Task: estimate the transition-state theory on optB88-vdW//r2SCAN+rVV10 result for the reaction O-[C3H9Si]* + Hf(NEtMe)4 → O-Hf(NEtMe)3* + [C3H9Si]NEtMe (Hf(NEtMe)4 = tetrakis(ethylmethylamido)hafnium) at a full inhibitor layer of (dimethylamino)trimethylsilane (bound by SiMe3(NMe2) + H* → SiC3H9* + C2H7N; 2.8 per nm²), less one molecule per cell, on a-SiO2 (4.1 OH/nm²) (cell footprint 1.45 nm², gas pressure set to 10 Pa) (remark: not checked against measurements; one patch of a glass that a learned potential made; other bonds change too; the slab has a lower form; with estimated vibrations).
Answer: log10 of the net rate per site in s⁻¹, ignoring competing reactions (150 °C) -24.0, log10 of the net rate per site in s⁻¹, ignoring competing reactions (250 °C) -21.0 and log10 of the net rate per site in s⁻¹, ignoring competing reactions (350 °C) -18.9

Task: estimate the transition-state theory on optB88-vdW//r2SCAN+rVV10 result for the reaction [C11H19O2]* + Hf(NMe2)4 → NMe2* + [C11H19O2]Hf(NMe2)3 (Hf(NMe2)4 = tetrakis(dimethylamido)hafnium) at a full inhibitor layer of 2,2,6,6-tetramethyl-3,5-heptanedione (enol) (bound by Hthd + NH2* → C11H19O2* + NH3; 1.7 per nm²), less one molecule per cell, on a-Si3N4 with 4.3 NH2/nm² and 4.3 NH/nm² (cell footprint 1.16 nm², gas pressure set to 10 Pa) (remark: not checked against measurements; from a constrained structure, not a true saddle; its edge-sharing tetrahedra may be unusually reactive; one patch of a glass that a learned potential made; other bonds change too; the final products' energy is unknown; the reference layer relaxed to a lower form; the slab has a lower form; with estimated vibrations).
Answer: log10 of the net rate per site in s⁻¹, ignoring competing reactions (150 °C) -53.0, log10 of the net rate per site in s⁻¹, ignoring competing reactions (250 °C) -44.2 and log10 of the net rate per site in s⁻¹, ignoring competing reactions (350 °C) -38.3

Task: estimate the transition-state theory on r2SCAN+rVV10 result for the reaction Ru(tmm)(CO)3 → Ru(tmm)(CO)2* + CO* (Ru(tmm)(CO)3 = tricarbonyl(trimethylenemethane)ruthenium) at a full inhibitor layer of (dimethylamino)trimethylsilane (bound by SiMe3(NMe2) → SiC5H14N* + ½ H2; 2.0 per nm²), less one molecule per cell, on clean cobalt (0001) surface (cell footprint 1.47 nm², gas pressure set to 10 Pa) (remark: not checked against measurements; from a constrained structure, not a true saddle; the product can fall back, so it assumes a further step that takes 1 s; with estimated vibrations).
Answer: log10 of the net rate per site in s⁻¹, ignoring competing reactions (150 °C) 3.7, log10 of the net rate per site in s⁻¹, ignoring competing reactions (250 °C) 2.9 and log10 of the net rate per site in s⁻¹, ignoring competing reactions (350 °C) 2.2

Task: estimate the transition-state theory on optB88-vdW//r2SCAN+rVV10 result for the reaction HfI4 → HfI4* (between the inhibitors) at a full inhibitor layer of butanal (bound by butanal → C4H7O* + ½ H2; 3.8 per nm²) on bare Ru(0001) (1.57 nm² cell, gas at 10 Pa) (remark: not checked against measurements; from a constrained structure, not a true saddle; the inhibitors move aside, over an unknown barrier; the top may be a constrained point on the way into the layer; with estimated vibrations).
Answer: log10 of the net rate per site in s⁻¹, ignoring competing reactions (150 °C) 3.0, log10 of the net rate per site in s⁻¹, ignoring competing reactions (250 °C) 2.1 and log10 of the net rate per site in s⁻¹, ignoring competing reactions (350 °C) 1.4

Task: estimate the transition-state theory on rev-vdW-DF2//r2SCAN+rVV10 result for the reaction Si-H* + MoCl5 → Si-MoCl4* + HCl at a full inhibitor layer of butylphosphonic acid (bound by BuPO3H2 + H* → PC4H10O3* + H2; 5.1 per nm²), less one molecule per cell, on H-terminated Si(100)-(2×1), one H per surface dimer atom (cell footprint 1.18 nm², gas pressure set to 10 Pa) (remark: not checked against measurements; a higher saddle may lie on the way; an unconfirmed saddle; the separated products may be too high; with estimated vibrations).
Answer: log10 of the net rate per site in s⁻¹, ignoring competing reactions (250 °C) -23.6, log10 of the net rate per site in s⁻¹, ignoring competing reactions (400 °C) -18.2 and log10 of the net rate per site in s⁻¹, ignoring competing reactions (550 °C) -14.8

Q: What does transition-state theory on r2SCAN+rVV10 give for the reaction Mo(NMe2)4 → Mo(NMe2)3* + NMe2* (Mo(NMe2)4 = tetrakis(dimethylamido)molybdenum) at a full inhibitor layer of acetic acid (bound by AcOH → C2H3O* + O* + ½ H2; 3.9 per nm²), less one molecule per cell, on clean molybdenum (110) surface (cell footprint 1.54 nm², gas pressure set to 10 Pa) (remark: not checked against measurements; each molecule is taken to wait as the bound ion; the adsorbed precursor is ionized, so this holds only at about one per cell; the product can fall back, so it assumes a further step that takes 1 s; with estimated vibrations)?
A: The log10 of the net rate per site in s⁻¹, ignoring competing reactions (150 °C) is 3.4, the log10 of the net rate per site in s⁻¹, ignoring competing reactions (250 °C) is 2.0 and the log10 of the net rate per site in s⁻¹, ignoring competing reactions (350 °C) is -0.8.

Task: estimate the transition-state theory on HSE06-D3(BJ)//r2SCAN+rVV10 result for the reaction O-H* + HfCp(NMe2)3 → O-Hf(C5H5)(NMe2)2* + HNMe2 (HfCp(NMe2)3 = (cyclopentadienyl)tris(dimethylamido)hafnium) at a full inhibitor layer of butyltrihydroxysilane (bound by Si(nBu)(OH)3 + OH* → SiC4H11O3* + H2O; 4.2 per nm²) on amorphous HfO2 with 6.7 OH per nm² (1.19 nm² cell, gas at 10 Pa) (remark: not checked against measurements; from a constrained structure, not a true saddle; one patch of a glass that a learned potential made; the final products' energy is unknown; the reference layer relaxed to a lower form; with estimated vibrations).
Answer: log10 of the net rate per site in s⁻¹, ignoring competing reactions (150 °C) -83.8, log10 of the net rate per site in s⁻¹, ignoring competing reactions (250 °C) -69.1 and log10 of the net rate per site in s⁻¹, ignoring competing reactions (350 °C) -59.2

Q: What does transition-state theory on rev-vdW-DF2//r2SCAN+rVV10 give for the reaction O-H* + Ti(NMe2)4 → O-Ti(NMe2)3* + HNMe2 (Ti(NMe2)4 = tetrakis(dimethylamido)titanium) on Cu2O(100) with 5.6 bridging OH per nm² (a model of copper's native oxide) (1.43 nm² cell, gas at 10 Pa) (remark: this method missed its lab check on sticking probabilities)?
A: The log10 of the net rate per site in s⁻¹, ignoring competing reactions (150 °C) is 3.5, the log10 of the net rate per site in s⁻¹, ignoring competing reactions (250 °C) is 2.0, the log10 of the net rate per site in s⁻¹, ignoring competing reactions (350 °C) is 1.0 and the log10 of the net rate per site in s⁻¹, ignoring competing reactions (450 °C) is 0.3.